Computed values

trigonal VLiCs2I6 (P-3m1), uniaxial [0001] strain of +2% / MS0 / magnetic moment: 0.20 μB/atom
tetragonal MnBeO2 (I-42d), fixed BeMgO2 cell / r²SCAN / calculated band gap: 1.40 eV
tetragonal CuPd4CoW2 (P4/mmm) / SevenNet-0 (machine-learned potential) / lowest optical phonon at the zone centre (negative if imaginary): 37.60 cm⁻¹
monoclinic MnMg2IBr5 (Cm), FM spin arrangement / HSE06 / calculated band gap: 4.41 eV
tetragonal ZnMnZr2 (P4/mmm), at a pressure of 7.5 GPa / PBEsol / lattice constant a: 4.437 Å / lattice constant c: 3.220 Å / density: 7.933 g/cm³ / mean distance to the nearest neighbour: 2.741 Å
monoclinic BeAs2 (C2/c), (001)-plane biaxial strain: +1.6% / HSE06 / calculated smallest direct gap: 1.018 eV / hole mass (harmonic mean over directions): 0.216 m_e / energy relative to the unstrained cell: 4.369 meV/atom / mean in-plane stress, positive in tension: 2.310 GPa
rhombohedral CrLa2MgO6 (R-3), (0001)-plane biaxial strain: +1.6% / r²SCAN / density of states within about 0.2 eV of the Fermi level: 0.515 states/eV per atom / spin polarisation near the Fermi level: 100 % / largest spin moment on one atom: 2.060 μB / energy relative to the unstrained cell: 6.048 meV/atom / mean in-plane stress, positive in tension: 5.308 GPa
tetragonal Al2Ga2NAs3 (P-4m2), (001)-plane biaxial strain: +2.25% / GAM / median energy of the optical transitions: 4.344 eV
tetragonal MoZr4HfSi4 (P4/m) / r²SCAN / density: 7.025 g/cm³ / mean distance to the nearest neighbour: 2.598 Å / lattice constant a: 6.886 Å / lattice constant c: 3.747 Å / mean distance from the Zr site to its 6 nearest neighbours: 2.775 Å
Hg3Be5S7Se (P3m1), +1.6% biaxial strain in the (10-10) plane / CAM-B3LYP / calculated band gap: 3.89 eV
Pt2NiAg3 (C2/m) / LDA / density of states within about 0.2 eV of the Fermi level: 0.643 states/eV per atom
rhombohedral Al3PO7 (R3m) / PBEsol+D3(BJ) / calculated band gap: 5.32 eV
tetragonal GaAlNi3V (P4mm) / PBEsol / density: 7.642 g/cm³ / mean distance to the nearest neighbour: 2.489 Å / lattice constant a: 2.679 Å / lattice constant c: 9.800 Å / mean distance from the V site to its 12 nearest neighbours: 2.584 Å
TaMo3 (Immm), +1% uniaxial strain along [001] / r²SCAN / lattice constant a: 3.183 Å / lattice constant b: 4.488 Å / lattice constant c: 9.107 Å / density: 11.97 g/cm³ / mean distance to the nearest neighbour: 2.750 Å / shortest distance from Ta to its first shell of neighbours: 2.751 Å
monoclinic AuPtS2 (P2/m) / r²SCAN / mean distance from the S site to its 3 nearest neighbours: 2.353 Å
orthorhombic Au3Li3Mn2 (Pmmm) / LDA (remark: not the ground state) / magnetic moment: 0.97 μB/atom